First-principles data

crystal, case, theory, remark, passivation reaction energy (negative if exothermic) exchanging atoms with H2 molecules and Cl2 molecules (Fermi level at mid-gap of Si) [eV], passivation reaction energy (negative if exothermic) from HCl (Fermi level at mid-gap of Si) [eV]
regular Si-Si bond with added H and Cl near the interface of nitrided SiO2 on Si(001), "located in Si, interface 1 at a distance of 1.2 Å", HSE06, one site in one model; not checked against measurements, -0.85, 0.13